formula & case & method & ¹⁴N isotropic hyperfine coupling constant [MHz] & ¹⁴N anisotropic hyperfine constant b (A∥ = a + 2b) [MHz] & ¹⁴N quadrupole coupling constant e²qQ/h [MHz] & Voronoi spin population of the atom [electrons] \\
\hline
w-AlN & Re_Al, charge -1, spin 5/2, about C3v symmetry, nucleus: N with 4 Al at 1.89 to 1.90 Å, 3.26 Å from the atom with the most spin & PBEsol on HSE06 geometries & 1.79 & 0.28 & -0.08 & 0.028 \\